First-principles data

Within vdW-DF, Hg substituting for Ga in CuGaS2 [R-3m] (1 in 7) is found to have a density of states within about 0.4 eV of the Fermi energy of 0.372 states/eV per atom.
The point defect Sc_Mo in NbWMo2S8 [#187] (substitution level 1/8) was studied in optB88-vdW (remark: doubtful), where its density of states within about 0.4 eV of the Fermi energy equals 0.325 states/eV per atom.
Within GGA-PBEsol, L10 PdAu (remark: doubtful) is found to have a density of states within about 0.4 eV of the Fermi energy of 0.694 states/eV per atom.
MgCu2-type ZrZn2 was studied in r²SCAN, where its density of states within about 0.4 eV of the Fermi energy equals 0.936 states/eV per atom.
W2Mo2SeTe7 [Pm] was studied in rVV10, where its density of states within about 0.4 eV of the Fermi energy equals 0.319 states/eV per atom.
Within WC, LiAg3 [#69] is found to have a density of states within about 0.4 eV of the Fermi energy of 0.279 states/eV per atom.
Within GGA-PBE, the neutral point defect V_W (site 2 of 2) in WN [#194] (supercell of 32 atoms) is found to have a density of states within about 0.4 eV of the Fermi energy of 0.319 states/eV per atom.
Within GGA-PBEsol, the point defect As_Sn in ordered Si0.5Ge0.25Sn0.25 [#160] (substitution level 1/7) (remark: doubtful) is found to have a density of states within about 0.4 eV of the Fermi energy of 0.175 states/eV per atom.